| Formula | Space group | System | Theory | Remark | Result |
|---|---|---|---|---|---|
| BN | F-43m | temperature: 300, carriers: holes, doping: 19 | r2SCAN | - | effective polar-optical-phonon (POP) energy 161 meV; longitudinal modulus used as AMSET input 930 GPa |
| Li5Ag4Sb3 | P31m | - | r2SCAN | - | formation energy -0.41 eV per atom |
| Ca2FeNbO6 | R3 | - | r2SCAN+U | - | rigidity modulus 78 GPa; elastic modulus 199 GPa |
| Hf2Zr3Pt3 | P6_3/mcm | - | r2SCAN | - | bulk modulus K 159 GPa |
| ZrTiNb3In | P4mm | - | r2SCAN+rVV10 | - | volume per atom 19.1 Å³ per atom |
| ordered CsBa0.25Sr0.75AsO3 | P1 | - | r2SCAN | - | calculated E_g^dir 4.02 eV |
| AlSF | I-4m2 | - | r2SCAN | - | calculated E_g^dir 3.48 eV |
| Pd5Au2O8(011) surface | P2_1/c | - | PBEsol | - | surface energy per unit area 1.04 J m-2 |
| LiCu4B10C10N10I5 | P1 | gap: HSE06, wavelength: 589, thickness: 500 | r2SCAN with spin-orbit coupling, by independent particles and with the shift to HSE06's gap, where absorption reaches 1 per μm | - | photon energy at which the absorption coefficient reaches 1 μm⁻¹ with spin-orbit coupling 0.80 eV |
| Cu2ZrTe2Se | C2/m | - | HSE06 with spin-orbit coupling where it matters, over all directions | - | effective mass of electrons 0.77 m₀ |
| B6O7N5H11 | P21 | - | the Bethe-Salpeter equation (on r2SCAN's bands) | - | BSE binding energy of the lowest singlet exciton 1.640 eV; E(S_1) − E(T_1) 301.8 meV; polarization-maximized oscillator strength of the lowest bright excitonic transition 23.0 per nm³; total oscillator strength of the lowest bright exciton 7.66 per nm³; energy of the first non-dark singlet exciton relative to the lowest singlet 4 meV; energy separation from S_1 to the first bright excitonic state 4 meV |
| TcOs2Al3Ge2 | P4/mmm | - | r2SCAN, with independent particles | - | imaginary refractive index k of the film at 193 nm 2.76; index of refraction of the film at 193 nm 2.40; thickness for OD 3 at 193 nm 37 nm |
| cubic antiperovskite Ba3SnO | - | - | r2SCAN+rVV10 | - | ρ_calc 5.65 g/cm^3; energy relative to competing phases -69 meV per atom; E_coh per atom 4.27 eV per atom; density of states at the Fermi energy 0.02 per eV per atom |
| Mg8Cu2AgIn3 | P4/mmm | pair: In Mg | a learned potential, in random cells that it relaxed and DFT didn't | - | chemical ordering energy from an ML potential on its own optimized structures, without DFT reoptimization 25 meV per atom |
| ordered Ge0.5Si0.5 | R-3m | - | HSE06 | - | net magnetization 0.00 μB per atom |
| ErPd2In | Fm-3m | - | r2SCAN+rVV10 | - | ρ_calc 11.11 g/cm^3; density of states at the Fermi energy 0.455 per eV per atom |
| Sc4Zr2Si3B3Se3 | P-62m | - | r2SCAN | - | energy relative to competing phases 114 meV per atom; density of states at the Fermi energy 0.16 per eV per atom |
| YTh5N4 | P-3m1 | - | r2SCAN | - | bulk modulus K 104 GPa |
| Cu4TiTeSe3 | R3m | - | r2SCANh | - | calculated energy band gap 0.59 eV |
| Pb5Bi4Sn2Te11Se2 | P-1 | - | r2SCAN | - | rigidity modulus 19 GPa; elastic modulus 47 GPa |
| Tl2ZnSiSe4 | I-42m | - | HSE06 | - | calculated energy band gap 1.08 eV |
| LaSiTe3 | R-3 | - | HSE06 | - | calculated energy band gap 1.91 eV |
| AgZn2AlO4(102) surface | I-42m | - | r2SCAN | - | surface energy per unit area 1.24 J m-2 |
| SiSF8 | Cmm2 | - | HSE06+D3 | - | formation energy -2.49 eV per atom |
| V3Co2PN | Fd-3m | - | PBEsol | - | volume per atom 10.2 Å³ per atom |
| ZrTaB4 | P6/mmm | without spin polarization | r2SCAN | - | formation energy -0.88 eV per atom |
| zinc blende HgSe | - | - | G0W0 from HSE06 with spin-orbit coupling | - | signed inversion gap at the G0W0 level (negative when bands are inverted) -0.34 eV; G0W0 class margin 0.33 eV |
| BiSn4PTe4 | C2/m | - | r2SCAN | - | ρ_calc 6.64 g/cm^3; E_coh per atom 2.95 eV per atom; density of states at the Fermi energy 0.012 per eV per atom |
| Cs4KNiO4 | P21/c | - | r2SCAN+U | the magnetic order is undecided | largest atom-resolved magnetic moment 1.84 μB; μ_0M 0.14 T; FM stabilisation energy against the most favourable competing order 0.0 meV per magnetic atom |
| Tb6IrSe5 | C2/m | - | r2SCAN | - | coherence length ξ of the defect-free superconductor calculated with the r2SCAN functional 268 nm; London penetration depth λ_L in the clean limit 115 nm; electron–phonon coupling constant times mean square phonon energy in r2SCAN 72 meV²; ω_log (r2SCAN) 10.6 meV |
| Mg7NiO8 | R-3m | temperature: 300 | Boltzmann equation in PET-OMat, on a structure that the potential relaxed and DFT didn't | without scattering by spins | direction-averaged lattice thermal conductivity at 300 K from the phonon BTE with a machine-learning interatomic potential 19.38 W/(m K); largest eigenvalue of the κ_l tensor at 300 K (MLIP + BTE) 22.13 W/(m K); lattice thermal conductivity along the least conductive direction at 300 K (BTE, machine-learned potential) 13.89 W/(m K); κ_L anisotropy (max/min) at 300 K from the phonon BTE with an ML potential 1.59; average lattice thermal conductivity without isotope scattering at 300 K from the Boltzmann transport equation with a machine-learned interatomic potential 20.93 W/(m K); κ_lat (a axis, 300 K, MLIP-BTE) 22.13 W/(m K) |
| MgGa2Se4 | R-3m | - | r2SCAN+rVV10 | - | net magnetization 0.00 μB per atom |